Simulation summary

gaseous (SiMeCl2)2⁺, doublet, cation of: 1,1,2,2-tetrachloro-1,2-dimethyldisilane by ωB97X-D3(BJ) → zero-point energy 2.248 eV